Calculated properties

Within HSE06 hybrid DFT, interstitial C in C (Fd-3m) (charge -1, spin 1/2, about C2v symmetry, nucleus: C with 3 C at 1.30 to 1.40 Å, part of the defect, 1.3 Å from the atom with the most spin) is found to have an isotropic HFCC for ¹³C of -30.7 MHz, a dipolar ¹³C hyperfine coupling constant T (A∥ = a_iso + 2T) of -2.46 MHz, a Voronoi spin population of the atom of 0.005 electrons, a s-projected spin magnetization within the atom's PAW sphere of -0.004 electrons and an atomic p spin population ρ_p (PAW sphere) of -0.009 electrons.
P on Si's site next to interstitial C in 4H-SiC (P63mc) (4H polytype, charge +1, spin 1, on the hexagonal site of Si, about Cs symmetry, nucleus: C with 1 C at 1.36 Å and 2 Si at 1.79 Å, part of the defect and with the most spin) was studied in DD-PBE0 on HSE06 geometries, where its isotropic HFCC for ¹³C equals 17.2 MHz, its dipolar ¹³C hyperfine coupling constant T (A∥ = a_iso + 2T) equals 26.9 MHz and its Voronoi spin population of the atom equals 0.684 electrons.
A C–H defect pair (C_O–H_i) in alpha-quartz O2Si (charge 0, spin 1/2, about C1 symmetry, nucleus: C with 1 H at 1.08 Å and 2 Si at 1.80 Å, part of the defect and with the most spin) was studied in HSE06 hybrid DFT, where its isotropic HFCC for ¹³C equals 65.1 MHz, its dipolar ¹³C hyperfine coupling constant T (A∥ = a_iso + 2T) equals 72.3 MHz, its Voronoi spin population of the atom equals 0.784 electrons, its s-projected spin magnetization within the atom's PAW sphere equals 0.023 electrons and its atomic p spin population ρ_p (PAW sphere) equals 0.402 electrons.